Formula & Case & Method & Remark & log₁₀[k$_∞$(100 °C)/(cm³ molec⁻¹ s⁻¹)] & log₁₀[k$_∞$(200 °C)/(cm³ molec⁻¹ s⁻¹)] & log₁₀[k$_∞$(300 °C)/(cm³ molec⁻¹ s⁻¹)] & log₁₀[k$_∞$(400 °C)/(cm³ molec⁻¹ s⁻¹)] \\
\hline
the gas-phase insertion RhH(CO)4 + GeH2 → Rh(GeH3)(CO)4 & - & transition-state theory with Eckart tunneling on PW6B95-D3(BJ)//ωB97X-D3(BJ) & the same calculation in ωB97M-V missed its lab check on rates; a lower saddle may exist; overstated, as the saddle lies below the reactants; may be far slower at low pressure & -9.5 & -9.6 & -9.9 & -10.3 \\
gas-phase reaction WBr3I2 + HI → WBr2I3 + HBr & - & transition-state theory with Eckart tunneling on r²SCAN-D4//ωB97X-D3(BJ) & the same calculation in ωB97M-V missed its lab check on rates; strong spin-orbit coupling is left out & -15.6 & -15.2 & -15.0 & -14.7 \\
gas-phase formation of WOClF$_3$ and BCl$_2$F from WOF$_4$ and BCl$_3$ via ligand exchange & - & transition-state theory with Eckart tunneling on PBE0-D3(BJ)//ωB97X-D3(BJ) & not checked against measurements & -17.9 & -17.2 & -16.7 & -16.4 \\
gas-phase formation of Sn(C$_2$H$_5$)(CH$_3$)$_3$ and Zn(C$_2$H$_5$)(CH$_3$) from Sn(CH$_3$)$_4$ and Zn(C$_2$H$_5$)$_2$ via ligand exchange & - & transition-state theory with Eckart tunneling on PW6B95-D3(BJ)//ωB97X-D3(BJ) & not checked against measurements & -33.7 & -29.8 & -27.2 & -25.4 \\
the gas-phase ligand exchange SiH3N(CH3)2 + BBr3 → SiH2BrN(CH3)2 + BHBr2 & - & transition-state theory with Eckart tunneling on PBE0-D3(BJ)//ωB97X-D3(BJ) & not checked against measurements & -17.7 & -17.3 & -17.0 & -16.8 \\
gas-phase formation of Nb(CH$_3$)F$_4$ and In(CH$_3$)$_2$F from NbF$_5$ and In(CH$_3$)$_3$ via ligand exchange & - & transition-state theory with Eckart tunneling on ωB97M-V//ωB97X-D3(BJ) & not checked against measurements; in ωB97M-V at 300 °C it's limited by the products' separation, so only an upper bound; overstated, as the saddle lies below the reactants & -14.7 & -13.5 & -12.7 & -12.3 \\
gas-phase ligand exchange VOCl3 + Al(N(CH3)2)3 → VO(N(CH3)2)Cl2 + Al(N(CH3)2)2Cl & - & transition-state theory with Eckart tunneling on r²SCAN-D4//ωB97X-D3(BJ) & not checked against measurements; one step's saddle wasn't found in DFT; overstated, as the saddle lies below the reactants & -11.1 & -12.2 & -12.9 & -13.4 \\
reaction of WCl$_3$F$_2$ with HF to form WCl$_2$F$_3$ and HCl in the gas phase & - & transition-state theory with Eckart tunneling on PW6B95-D3(BJ)//ωB97X-D3(BJ) & the same calculation in ωB97M-V missed its lab check on rates; overstated, as the saddle lies below the reactants; strong spin-orbit coupling is left out & -11.4 & -11.8 & -12.0 & -12.2 \\
gas-phase formation of GeH$_3$I and SiH$_3$I from GeH$_4$ and SiH$_2$I$_2$ via ligand exchange & - & transition-state theory with Eckart tunneling on PBE0-D3(BJ)//ωB97X-D3(BJ) & not checked against measurements & -35.6 & -30.7 & -27.6 & -25.3 \\
reaction Ga(CH$_3$)$_3$(g) + Si$_2$Cl$_6$(g) → Ga(SiCl$_3$)(CH$_3$)$_2$(g) + SiCl$_3$CH$_3$(g) & - & transition-state theory with Eckart tunneling on PBE0-D3(BJ)//ωB97X-D3(BJ) & not checked against measurements & -30.5 & -27.3 & -25.2 & -23.7 \\
reaction of SnH$_3$Cl with H$_2$ to form SnH$_4$ and HCl in the gas phase & - & transition-state theory with Eckart tunneling on PW6B95-D3(BJ)//ωB97X-D3(BJ) & the same calculation in ωB97M-V missed its lab check on rates & -37.6 & -32.0 & -28.4 & -25.8 \\
protonolysis reaction HfI$_4$ + CH$_3$C(O)OH → Hf(CH$_3$C(O)O)I3 + HI in the gas phase & - & transition-state theory with Eckart tunneling on ωB97M-V//ωB97X-D3(BJ) & this method missed its lab check on rates & -14.3 & -14.4 & -14.3 & -14.3 \\
the gas-phase oxidative addition Rh(CH2CHCH2)(CO)2 + HF → RhH(CH2CHCH2)F(CO)2 & - & transition-state theory with Eckart tunneling on r²SCAN-D4//ωB97X-D3(BJ) & the same calculation in ωB97M-V missed its lab check on rates; may be far slower at low pressure & -30.0 & -26.4 & -24.0 & -22.3 \\
gas-phase reaction Al(CH3)3 + HOSiH2OSiH2OH → Al(OSiH2OSiH2OH)(CH3)2 + CH4 & path: direct proton transfer from the second OH; second reactant: a molecular model of a pair of neighbouring silanols; surface modeled: silica & transition-state theory with Eckart tunneling on PW6B95-D3(BJ)//ωB97X-D3(BJ) & not checked against measurements; overstated, as the saddle lies below the reactants & -11.6 & -12.4 & -12.9 & -13.3 \\
gas-phase abstraction Pt(MeCp)(CH3)3 + O → Pt(MeCp)(CH2)(CH3)2 + OH & - & transition-state theory with Eckart tunneling on r²SCAN-D4//ωB97X-D3(BJ) & not checked against measurements & -9.2 & -9.2 & -9.2 & -9.3 \\
bimolecular oxidative-addition reaction between Ru(CH$_2$CHCHCH$_2$)(CO)$_2$(g) and CH$_3$CH$_2$I(g) producing Ru(CH$_2$CHCHCH$_2$)(C$_2$H$_5$)I(CO)$_2$(g) & - & transition-state theory with Eckart tunneling on PW6B95-D3(BJ)//ωB97X-D3(BJ) & the same calculation in ωB97M-V missed its lab check on rates; may be far slower at low pressure; backside and radical paths weren't searched & -23.5 & -21.9 & -20.8 & -20.0 \\
gas-phase protolysis Sc(MeCp)3 + CH3OH → Sc(CH3O)(MeCp)2 + MeCpH & MeCpH: 1-methylcyclopentadiene & transition-state theory with Eckart tunneling on PBE0-D3(BJ)//ωB97X-D3(BJ) & the same calculation in ωB97M-V missed its lab check on rates; overstated, as the saddle lies below the reactants & -10.6 & -11.5 & -12.0 & -12.3 \\
reaction of MoO$_2$BrF with HF to form MoO$_2$F$_2$ and HBr in the gas phase & - & transition-state theory with Eckart tunneling on r²SCAN-D4//ωB97X-D3(BJ) & the same calculation in ωB97M-V missed its lab check on rates & -17.2 & -16.4 & -15.8 & -15.3 \\
the gas-phase protolysis Ru(NH2)2F3 + NH3 → Ru(NH2)3F2 + HF & - & transition-state theory with Eckart tunneling on PBE0-D3(BJ)//ωB97X-D3(BJ) & the same calculation in ωB97M-V missed its lab check on rates & -14.2 & -14.1 & -13.9 & -13.8 \\
reaction of Ti(CH$_3$O)$_2$Cl$_2$ with CH$_3$OH to form Ti(CH$_3$O)$_3$Cl and HCl in the gas phase & - & transition-state theory with Eckart tunneling on CCSD(T)//ωB97X-D3(BJ) & the same calculation in ωB97M-V missed its lab check on rates; its basis overbinds saddles with such heavy atoms, so the barrier is probably too low & -16.2 & -15.9 & -15.6 & -15.4 \\
reaction of CrO$_2$Cl$_2$ with HI to form CrO$_2$ClI and HCl in the gas phase & - & transition-state theory with Eckart tunneling on CCSD(T)//ωB97X-D3(BJ) & the same calculation in ωB97M-V missed its lab check on rates; its basis overbinds saddles with such heavy atoms, so the barrier is probably too low & -23.3 & -21.2 & -19.7 & -18.7 \\
the gas-phase protolysis Ta(OH)Br4 + H2O → Ta(OH)2Br3 + HBr & - & transition-state theory with Eckart tunneling on r²SCAN-D4//ωB97X-D3(BJ) & the same calculation in ωB97M-V missed its lab check on rates & -13.3 & -13.4 & -13.4 & -13.4 \\
gas-phase addition Mo((CH3)3CN)2Cl2 + HI → Mo((CH3)3CNH)((CH3)3CN)Cl2I & - & transition-state theory with Eckart tunneling on PBE0-D3(BJ)//ωB97X-D3(BJ) & not checked against measurements; may be far slower at low pressure & -13.3 & -13.4 & -13.4 & -13.4 \\
bimolecular oxidative-addition reaction between IrCl(CO)$_3$(g) and CH$_4$(g) producing IrH(CH$_3$)Cl(CO)$_3$(g) & - & transition-state theory with Eckart tunneling on CCSD(T)//ωB97X-D3(BJ) & the same calculation in ωB97M-V missed its lab check on rates; may be far slower at low pressure; its basis overbinds saddles with such heavy atoms, so the barrier is probably too low & -32.7 & -28.5 & -25.7 & -23.6 \\
reaction of Ta(CH$_3$O)(CH$_3$)$_2$Cl$_2$ with CH$_3$OH to form Ta(CH$_3$O)$_2$(CH$_3$)Cl$_2$ and CH$_4$ in the gas phase & - & transition-state theory with Eckart tunneling on PW6B95-D3(BJ)//ωB97X-D3(BJ) & the same calculation in ωB97M-V missed its lab check on rates & -18.2 & -17.7 & -17.2 & -16.9 \\
reaction of Hf(CH$_3$O)$_2$(NH$_2$)$_2$ with NH$_3$ to form Hf(CH$_3$O)(NH$_2$)$_3$ and CH$_3$OH in the gas phase & - & transition-state theory with Eckart tunneling on r²SCAN-D4//ωB97X-D3(BJ) & the same calculation in ωB97M-V missed its lab check on rates & -19.5 & -17.1 & -16.0 & -15.5 \\
reaction of BBr$_3$ with CH$_3$CH(CH$_3$)OH to form BBr$_2$OCH(CH$_3$)$_2$ and HBr in the gas phase & - & transition-state theory with Eckart tunneling on r²SCAN-D4//ωB97X-D3(BJ) & the same calculation in ωB97M-V missed its lab check on rates & -14.0 & -14.3 & -14.4 & -14.5 \\
the gas-phase abstraction Zn(CH3)2 + Cl → Zn(CH2)(CH3) + HCl & - & transition-state theory with Eckart tunneling on ωB97M-V//ωB97X-D3(BJ) & overstated, as the saddle lies below the reactants; the pair may be trapped as a complex & -9.4 & -9.5 & -9.6 & -9.7 \\
reaction of CrO$_2$Cl$_2$ with CH$_3$OH to form CrO$_2$(CH$_3$O)Cl and HCl in the gas phase & - & transition-state theory with Eckart tunneling on PW6B95-D3(BJ)//ωB97X-D3(BJ) & the same calculation in ωB97M-V missed its lab check on rates & -23.0 & -21.2 & -19.9 & -19.0 \\
gas-phase formation of Al(CH$_3$)ClI and SiH$_2$ICH$_3$ from Al(CH$_3$)$_2$Cl and SiH$_2$I$_2$ via ligand exchange & - & transition-state theory with Eckart tunneling on PW6B95-D3(BJ)//ωB97X-D3(BJ) & not checked against measurements & -25.8 & -23.7 & -22.2 & -21.2 \\
gas-phase abstraction Rh(EtCp)(chd) + Br → Rh(cyclo[C(CHCH3)CHCHCHCH])(chd) + HBr & chd: 1,3-cyclohexadiene & transition-state theory with Eckart tunneling on PBE0-D3(BJ)//ωB97X-D3(BJ) & not checked against measurements; overstated, as the saddle lies below the reactants & -9.6 & -9.5 & -9.5 & -9.6 \\
reaction of Ga(C$_2$H$_5$)(CH$_3$O)$_2$ with CH$_3$OH to form Ga(CH$_3$O)$_3$ and C$_2$H$_6$ in the gas phase & - & transition-state theory with Eckart tunneling on PW6B95-D3(BJ)//ωB97X-D3(BJ) & the same calculation in ωB97M-V missed its lab check on rates & -23.8 & -22.0 & -20.7 & -19.8 \\